DFT results

| Formula | Symmetry | Method | Remark | Mixing enthalpy with respect to P4/mmm Ga2PN and P4/mmm Al2PN [meV atom⁻¹] |
|---|---|---|---|---|
| AlGa3N2P2 | No. 139 | GAM | doubtful: the cell and its end members may not have kept one structure | 21.53 |